At the PBEsol ΔSCF on r2SCAN+rVV10 geometries level, a surface Co atom (bonded to 9 Co, and to B and Cl of the adsorbate; 0.1 Å above the adsorbate-free surface's top heavy atom; one of 3 alike) beside the adsorbed product of the step BCl3 → BCl2* + Cl* on bare Co(0001) (coverage 1.19 per nm²) (remark: its lab check passed, but had no case like this; its calibration, in a metal, may not carry over; the product may have lower forms; about the mean of a spin-split line) shows a BE(Co 2p3/2) relative to the Fermi edge with single-line experimental calibration of 778.27 eV.